[DFT-r2SCAN] zirconium disilicide (Cmcm, no. 63), neutral V_{Zr} defect, reference state for the removed atom: pure Zr (remark: not checked against measurements): formation energy = 3.66 eV
[ωB97M-V//ωB97X-D3(BJ)] dissociative (e,2e) ionization of gas-phase Cd(OH) to OH⁺ and neutral Cd (remark: not checked against measurements): thermodynamic threshold (T = 0 K) = 14.38 eV
[ωB97M-V//PBE0-D3(BJ)] gas-phase reaction MoO2(acac)2 → MoO(acac)2 + O, acac: acetylacetonato (remark: not checked against measurements; unsure, as CCSD(T) disagrees; a ground state's spin is unsure): bond dissociation energy at 298 K (as an enthalpy) = 485.6 kJ mol⁻¹, ΔrG (298 K, 1 bar) = 443 kJ mol⁻¹, ΔrG (500 K, 1 bar) = 415 kJ mol⁻¹, ΔrG (700 K, 1 bar) = 386 kJ mol⁻¹
[DFT-PBEsol] Ga3Re (P4_2/mnm, no. 136), DFT-r2SCAN optimised crystal structure: ballistic conductance per unit area across the (001) plane = 0.226 ×10¹⁵ S/m², ballistic conductance per unit area across the (100) plane = 0.243 ×10¹⁵ S/m², ballistic conductance per unit area across the (110) plane = 0.232 ×10¹⁵ S/m², ballistic conductance per unit area across the (101) plane = 0.241 ×10¹⁵ S/m², ballistic conductance per unit area across the (111) plane = 0.242 ×10¹⁵ S/m²
[BEEF-vdW on rev-vdW-DF2 geometries] Si(100)-(2×1):H with one H per dimer Si, ordered monolayer of the alkyne C6H10 (Si-H* + R-C≡CH → Si-CH=CHR*, R = butyl), 2-molecule cell, 3.38 molecules/nm² (remark: not checked against measurements): monolayer formation energy per molecule from the uncoated substrate and the vapor (negative values favorable) = -2.09 eV
[rev-vdW-DF2] reaction Ir(EtCp)(chd)(g) + 3/2 HCHO(g) → Ir(s) + C6H6(g) + 7/2 C2H4(g) + 3/2 CO(g), chd: 1,3-cyclohexadiene (remark: this method missed its lab check, putting depositions too far uphill): ZPE-uncorrected reaction energy (electronic energies only) = 1.03 eV, ΔG_rxn (200 °C, each gas at 1 bar) = -1.97 eV, ΔG_rxn (300 °C, each gas at 1 bar) = -2.54 eV, ΔG_rxn (400 °C, each gas at 1 bar) = -3.11 eV
[DFT-HSE06] β-trisilicon tetranitride, Ge_{Si} defect, charge -1, spin 1/2, about Cs symmetry, nucleus: Ge with 4 N at 1.88 to 1.92 Å, part of the defect and with the most spin (remark: this charge is never the stable one): ⁷³Ge quadrupolar coupling constant = -24.3 MHz, asymmetry of the EFG tensor = 0.84, net unpaired spin inside the atomic Voronoi polyhedron = 0.344 electrons, atomic s spin population ρs (PAW sphere) = 0.165 electrons, local p-channel spin population (PAW-sphere projection) = 0.071 electrons, d-projected spin magnetization within the atom's PAW sphere = 0.019 electrons
[scalar-relativistic Hartree-Fock] an isolated pair of neutral Sn and Au atoms, lowest electronic state found, relative to the separate atoms (remark: not checked against measurements): interatomic potential at 1.5 Å = 38.20 eV, interatomic potential at 1.6 Å = 24.52 eV, interatomic potential at 1.8 Å = 9.468 eV, interatomic potential at 2 Å = 2.966 eV, interatomic potential at 2.2 Å = 0.260 eV, interatomic potential at 2.4 Å = -0.757 eV
[r2SCAN+rVV10] a-SiCN:H with 39 at.% H (modeled as Si36N22C28H54), reaction Si-C + CH3OH → Si-OCH3 + H-C of one molecule with one Si-C bond, one site picked for a low-lying TS, d(Si–C) = 1.96 Å, attacked Si bound to 1 N + 3 C, leaving C to 1 H + 3 Si, ∠Si–C–X = 102°, 111°, 121° (remark: this method missed its lab check on reaction energies; the glass is a bond-switching model): ΔG of reaction at 25 °C, 1 bar per gas = -0.79 eV, ΔG of reaction at 400 °C, 1 bar per gas = -0.08 eV, ΔG of reaction at 900 °C, 1 bar per gas = 0.81 eV
[TASK on r2SCAN+rVV10 geometries] T-phase (P4mm) PbTiO3 (001) layer between two grounded Rh (001) contacts, 17 cation planes thick, ending in PbO, fcc Rh strained to fit the film, abrupt single-domain model (remark: the same calculation in HSE06 missed its lab check): electron barrier height for polarization directed away from the interface = 1.25 eV, Φn (P pointing toward the interface) = 0.92 eV, depth of the valence-band maximum below the electrode Fermi level (P away from the interface) = 1.31 eV, hole Schottky barrier height with polarization pointing toward the interface = 1.64 eV
[DFT-HSE06] N on O's site in amorphous In-Zn oxide (In:Zn = 2:1), at an O site originally bonded to Zn at 2.07 Å, Zn at 2.10 Å, In at 2.17 Å, In at 2.32 Å (remark: a learned potential made the glass; not checked against measurements, and a related check on crystals missed; the RPA puts such levels lower in energy; one site in one model): E_CBM - E(+/−) = 0.37 eV
[ωB97X-D3(BJ)] the gas-phase oxidative addition Mo(CH2CHCH2)Cp(CO) + NH3 → MoH(CH2CHCH2)(NH2)Cp(CO): Hirshfeld atomic charge q(Mo) in the product = 0.51 e
[PBEsol ΔSCF on r2SCAN+rVV10 geometries] bare W(110) slab, Cl atom (bonded to 3 W of the surface) of reacted HCl (split into Cl (on W) and H (on W)), adsorbed at a surface density of 0.88 × 10¹⁴ per cm² (remark: its lab check passed, but had no case like this; other products may be lower): binding energy Eb of the chlorine 2p3/2 level with respect to the Fermi energy after calibration to one experimental line = 199.66 eV
[HSE06 ΔSCF on r2SCAN geometries] cubic gallium monophosphide, P_{Ga} defect, charge 0, atom: Ga with 4 P at 2.32 to 2.38 Å, 3.8 Å from the defect (remark: such values missed their lab check, which had only other elements): Ga 2p XPS chemical shift relative to the defect-free host = -0.29 eV
[ωB97M-V//ωB97X-D3(BJ)] electron-induced dipolar dissociation of gaseous SnBrI3 into I⁻ and SnBrI2⁺ (remark: not checked against measurements): thermodynamic threshold (T = 0 K) = 7.19 eV
[DFT-r2SCAN] 2H-tungsten(IV) selenide, H_{i}-N_{Se} complex, 2H polytype, at the measured lattice, charge 0, C3v symmetry, local vibrational mode: the 3rd highest of 5: harmonic frequency shift on replacing the defect's hydrogen with deuterium = -18.8 1/cm, harmonic H/D frequency ratio with the defect's H replaced by D = 1.033, harmonic ¹⁴N → ¹⁵N isotope shift for the defect N atom = -17.7 1/cm
[harmonic transition-state theory on rev-vdW-DF2] the reaction Rh(C2H4)(CO)2* → Rh(CO)2* + C2H4* on Rh(111) (remark: this method missed its lab check on barriers; DFT didn't follow the whole path): log10 of the rate constant of the forward reaction in s⁻¹ at 200 °C = 5.9, log10 of the rate constant of the forward reaction in s⁻¹ at 300 °C = 7.1, log10 of the rate constant of the forward reaction in s⁻¹ at 400 °C = 8.0, lg(k_rev/s⁻¹) at 300 °C, site-normalised, unit coverages = 8.2
[B3LYP-D4/C-PCM] the aqueous cleavage of the Si-O bond of Si(OSiH3)2Cl-OSiH3 (a cluster model of SiO2) by HF2⁻, 3 further explicit waters, etchant at 1 mol/L, associative path (remark: this method missed its lab check): free energy rise between the two structures that determine the ωB97M-V barrier (25 °C) = 70.5 kJ mol⁻¹
[transition-state theory on HSE06-D3(BJ)//r2SCAN+rVV10] a-Al2O3 with a surface OH coverage of 7.2 per nm², reaction O-H* + Ru(EtCp)(NC4H4) → O-Ru(EtCp)* + pyrrole (Ru(EtCp)(NC4H4) = (ethylcyclopentadienyl)(pyrrolyl)ruthenium), surface cell area 1.11 nm², p = 10 Pa (remark: r2SCAN+rVV10 missed its lab check on sticking probabilities; a lower path may exist; one patch of a glass that a learned potential made; the slab has a lower form): Arrhenius activation energy of the reaction from the adsorbed state at 250 °C = 1.94 eV, log10 k_fwd (k_fwd in s⁻¹, adsorbed reactant) at 250 °C = -4.9, log10(k_−1/s⁻¹) for the reverse step at 250 °C = 9.7, log10 of the reactive sticking coefficient at 250 °C = -5.2
[ωB97M-V//ωB97X-D3(BJ)] gas-phase electron-impact dissociative ionization e + GaH(OH)2 → Ga(OH)2⁺ + H + 2e (remark: not checked against measurements): thermodynamic threshold (T = 0 K) = 11.14 eV
[rev-vdW-DF2] Rh(C2H5)F2 on the Al/Rh-terminated (110) surface of RhAl: shortest bond from adsorbate Rh to surface Rh = 2.62 Å, d_min(Rh–Al), adsorbate Rh to surface Al = 2.82 Å, d_min(F–Al), adsorbate F to surface Al = 1.81 Å, d(Rh–C) in the adsorbate = 2.03 Å, carbon–carbon bond length in the adsorbate = 1.51 Å, d(Rh–F) in the adsorbate = 2.07 Å
[RPBE] a single Mo adatom on one layer of pseudomorphic Ru on Cu(111) (remark: not checked against measurements; the search for paths was incomplete; a saddle lies slightly off the traced path; the adatom is partly embedded, or the surface buckles under it; the added element's arrangement is assumed): activation energy for adatom hopping along the easiest direction = 0.258 eV
[CCSD(T)//ωB97X-D3(BJ)] gas-phase dissociative electron attachment e⁻ + BH2(OiPr) → BH(OiPr)⁻ + H (remark: not checked against measurements): thermodynamic threshold (T = 0 K) = 4.26 eV
[binary-encounter-Bethe (BEB) theory on Hartree-Fock orbitals with an ωB97M-V threshold] gaseous TaCl2(OH), name: dichloro(hydroxo)tantalum (remark: not checked against measurements; Hartree-Fock's electronic state may differ from DFT's; a ground state's spin is unsure; spin-contaminated): electron-impact ionization rate constant (Maxwellian EEDF, Te = 2 eV) = 7.7e-16 m³/s, electron-impact ionization rate constant (Maxwellian EEDF, Te = 3 eV) = 4.3e-15 m³/s, electron-impact ionization rate constant (Maxwellian EEDF, Te = 5 eV) = 2.2e-14 m³/s, electron-impact ionization rate constant (Maxwellian EEDF, Te = 10 eV) = 9.8e-14 m³/s
[transition-state theory on rev-vdW-DF2//r2SCAN+rVV10] a-SiO2 with a surface OH coverage of 4.1 per nm², tricarbonyl(1,3-cyclohexadiene)ruthenium adsorbed on a full inhibitor layer of trimethoxy(propyl)silane (bound by Si(nPr)(OMe)3 + H* → SiC5H13O2* + CH4O; 2.8 per nm²), less one molecule per cell,, surface cell area 1.45 nm², p = 10 Pa (remark: not checked against measurements; one patch of a glass that a learned potential made; the slab has a lower form; with estimated vibrations): log10 θeq of the intact molecule at 250 °C, neglecting reactions = -8.6
[PBEsol on HSE06 geometries] MgO (Fm-3m), interstitial H next to interstitial H, charge -1, spin 1/2, about D2h symmetry, nucleus: Mg with 1 H at 2.04 Å and 6 O at 2.04 to 2.19 Å, 2.04 Å from the atom with the most spin, mean of 4 alike (remark: this charge is never the stable one): magnesium-25 quadrupole coupling constant eQV_zz/h = -3.94 MHz, net unpaired spin inside the atomic Voronoi polyhedron = 0.014 electrons
[HISS] vacant O site near the boundary between non-crystalline Al2O3 and non-crystalline InGaZn4O7, 1.9 Å into the amorphous Al2O3 from interface 1, total charge +2, reaction: H in the O vacancy + H on a nearby anion → the vacancy + H2 (remark: one path at one site in one model; the reactants have a lower arrangement; not checked against measurements): Ea (forward) = 0.64 eV, ΔE = E_final − E_initial = 0.00 eV
[dielectric-dependent r2SCAN hybrid on r2SCAN geometries] gallium monoarsenide (F-43m, no. 216), Ga_As at the Ga core of the 90° Shockley partial dislocation, Burgers vector 1/6⟨112⟩, line along ⟨110⟩, glide plane (111), core structure: glide set, with the double-period reconstruction, one defect per 16.0 Å of line (remark: the same calculation in r2SCAN missed its lab check in Si): defect–dislocation binding energy at midgap EF, q = 0 at the core and q = -1 in the bulk, positive for attraction = 1.21 eV
[r2SCAN+rVV10 with HSE06 band edges] 2H-tungsten(IV) sulfide (P6_3/mmc, no. 194), Er_{W} defect, at the chemical-potential limit giving the lowest formation energy, Δμ(Er) = -5.88 eV, Δμ(W) = -2.68 eV (elemental references) (remark: an unsure finite-size correction; the guest's 4f shell is frozen; not checked against measurements): formation energy (charge -3, Fermi level at VBM) = 6.35 eV
[r2SCAN-D4/SMD//B3LYP-D4] NH3-assisted hydrolysis of the Ga–P bond in the GaP cluster model Ga(OH)2(H2O)-PH2 in aqueous solution, hydrolysis in 1 M etchant with 3 extra explicit solvent waters (remark: this method missed its lab check; the change with temperature is unreliable; the metal has fewer neighbors than in many solids, so may react far more easily than its film; the metal may hold too few waters; ωB97M-V's barriers on metals are below measured ones): log10 of the Eyring rate constant per bond (s⁻¹) at 80 °C and 1 M etchant = 2.4
[rev-vdW-DF2//r2SCAN+rVV10] Si(001)-(2×1):Cl, reaction Si2H6(g) + Cl* → SiH3* + SiH3Cl(g) (exchange with a surface group; the two bonds swap partners) at a surface Ge atom next to Si, surface cell area 2.36 nm² (remark: not checked against measurements): activation energy from the adsorbed state = 2.02 eV, transition-state energy relative to the separated reactants = 1.80 eV, reverse activation barrier measured from the adsorbed final state = 2.28 eV
[DFT-r2SCAN] amorphous In-Ga-Zn oxide (In:Ga:Zn = 2:1:2), In atom (bonded to 6 O; 3.65 Å from the defect) at interstitial H (charge -1; as a hydroxyl; nearest metals In at 2.6 Å, In at 2.6 Å, Zn at 2.7 Å, Zn at 2.8 Å and Zn at 3.0 Å) (remark: not checked against measurements; a learned potential made the glass; it may ionize in a larger cell; metals trap two of the electrons, and in HSE06 such forms are almost never as stable as charge +1; includes a lasting rearrangement of the glass; without the cell's charged background, about 0.2 eV higher per unit of positive charge; with the core hole its sign may differ): In 1s binding energy shift without final-state effects, relative to the In average in the defect-free film = 0.00 eV, In 1s binding energy shift in the initial-state approximation, relative to the same atom without the defect = 0.39 eV